formula; symmetry; method; formation energy from the elements [eV per atom]
Sc2RhPd5; Pbam; r²SCAN; -0.8
MoPd6Sn; P4/mmm; r²SCAN; -0.2